{"compound": "Co3RuTaTi", "space_group": "R3m", "method": "hybrid DFT (HSE06)", "near-Fermi-level density of states (DOS, window half-width ≈ 0.4 eV) [states/eV per atom]": 0.856}
{"compound": "Fe2Co2Al3Si", "space_group": "P4mm", "system": "2 + 2 superlattice", "method": "MGGAC", "near-Fermi-level density of states (DOS, window half-width ≈ 0.4 eV) [states/eV per atom]": 0.330, "spin polarization near the Fermi level [%]": -27.21, "highest spin moment of any atom [Bohr magnetons]": 1.028}
{"compound": "GaYGe", "space_group": "P2/m", "system": "(1,1) superlattice", "method": "vdW-DF-C09", "near-Fermi-level density of states (DOS, window half-width ≈ 0.4 eV) [states/eV per atom]": 0.371}
{"compound": "In2PdCuAu6", "space_group": "P3m1", "system": "(1,1) superlattice", "method": "optB86b-vdW", "near-Fermi-level density of states (DOS, window half-width ≈ 0.4 eV) [states/eV per atom]": 0.360}
{"compound": "Zn2Pb2PBi2Sb", "space_group": "P1", "method": "PBEsol+D3", "near-Fermi-level density of states (DOS, window half-width ≈ 0.4 eV) [states/eV per atom]": 0.234}
{"compound": "In4Rh2YLa", "space_group": "Amm2", "system": "(1,1) superlattice", "method": "SCAN+rVV10", "near-Fermi-level density of states (DOS, window half-width ≈ 0.4 eV) [states/eV per atom]": 0.469}
{"compound": "Pd3In", "space_group": "Pm-3m", "method": "hybrid DFT (HSE06)", "near-Fermi-level density of states (DOS, window half-width ≈ 0.4 eV) [states/eV per atom]": 0.532}
{"compound": "ZrCo2Si2", "space_group": "I4/mmm", "method": "WC", "near-Fermi-level density of states (DOS, window half-width ≈ 0.4 eV) [states/eV per atom]": 0.592}
{"compound": "Ni2ZrSiGe", "space_group": "P4/mmm", "system": "(2,2) superlattice", "method": "r²SCAN-L", "near-Fermi-level density of states (DOS, window half-width ≈ 0.4 eV) [states/eV per atom]": 0.630}
{"compound": "BiAgPdBaSb", "space_group": "P4/nmm", "system": "(1,1) superlattice", "method": "TPSS", "near-Fermi-level density of states (DOS, window half-width ≈ 0.4 eV) [states/eV per atom]": 0.384}
{"compound": "HgCdS2", "space_group": "P4/mmm", "system": "(3,3) superlattice", "method": "MS-B86bl", "near-Fermi-level density of states (DOS, window half-width ≈ 0.4 eV) [states/eV per atom]": 0.310}
{"compound": "Ta2WAl", "space_group": "P4/mmm", "method": "MS-B86bl", "near-Fermi-level density of states (DOS, window half-width ≈ 0.4 eV) [states/eV per atom]": 0.567}
{"compound": "MoWIr2Co4", "space_group": "Amm2", "system": "1 + 1 superlattice", "method": "TASK", "remark": "doubtful", "near-Fermi-level density of states (DOS, window half-width ≈ 0.4 eV) [states/eV per atom]": 0.692, "spin polarization near the Fermi level [%]": -18.49, "highest spin moment of any atom [Bohr magnetons]": 1.396}
{"compound": "InZr2Mg", "space_group": "P4/mmm", "method": "DFT (r2SCAN)", "near-Fermi-level density of states (DOS, window half-width ≈ 0.4 eV) [states/eV per atom]": 0.785}
{"compound": "Ni3NbTa", "space_group": "P21/m", "system": "(2,2) superlattice", "method": "MGGAC", "near-Fermi-level density of states (DOS, window half-width ≈ 0.4 eV) [states/eV per atom]": 0.545}
{"compound": "GaCoRhMn", "space_group": "F-43m", "method": "DFT (r2SCAN)", "near-Fermi-level density of states (DOS, window half-width ≈ 0.4 eV) [states/eV per atom]": 0.675, "spin polarization near the Fermi level [%]": 0.51, "Voigt–Reuss–Hill shear modulus [GPa]": 89.41, "Young's modulus (Voigt–Reuss–Hill average) [GPa]": 228.4, "elastic stiffness coefficient c11 [GPa]": 244.1, "elastic stiffness coefficient c12 [GPa]": 134.2}
{"compound": "Ni3PtFeMn", "space_group": "Pmmm", "system": "(2,2) superlattice", "method": "DFT-PBEsol", "near-Fermi-level density of states (DOS, window half-width ≈ 0.4 eV) [states/eV per atom]": 1.224, "spin polarization near the Fermi level [%]": -15.67, "highest spin moment of any atom [Bohr magnetons]": 3.285}
{"compound": "GaAl2Co2", "space_group": "P-3m1", "method": "rMGGAC", "near-Fermi-level density of states (DOS, window half-width ≈ 0.4 eV) [states/eV per atom]": 0.742}
{"compound": "GaAlFe2Cr4", "space_group": "Pmmn", "system": "(2,2) superlattice", "method": "DFT (r2SCAN)", "near-Fermi-level density of states (DOS, window half-width ≈ 0.4 eV) [states/eV per atom]": 0.727}
{"compound": "Al2Cu2Co", "space_group": "Imm2", "method": "DFT-PBEsol", "near-Fermi-level density of states (DOS, window half-width ≈ 0.4 eV) [states/eV per atom]": 0.496}
{"compound": "CuFeNiCo", "space_group": "Pmm2", "system": "(1,1) superlattice", "method": "DFT-PBEsol", "near-Fermi-level density of states (DOS, window half-width ≈ 0.4 eV) [states/eV per atom]": 0.890, "spin polarization near the Fermi level [%]": -48.65, "highest spin moment of any atom [Bohr magnetons]": 2.514}
{"compound": "HgCuZn6Mn2Zr2", "space_group": "R3m", "system": "(1,1) superlattice", "method": "DFT-PBEsol", "near-Fermi-level density of states (DOS, window half-width ≈ 0.4 eV) [states/eV per atom]": 0.548, "spin polarization near the Fermi level [%]": -80.37, "highest spin moment of any atom [Bohr magnetons]": 2.695}
{"compound": "Ba4Sr6PdPt", "space_group": "Pmmm", "system": "1 + 1 superlattice", "method": "DFT-PBEsol", "near-Fermi-level density of states (DOS, window half-width ≈ 0.4 eV) [states/eV per atom]": 1.024}
{"compound": "C49 ZrSi2", "method": "rVV10", "near-Fermi-level density of states (DOS, window half-width ≈ 0.4 eV) [states/eV per atom]": 0.282}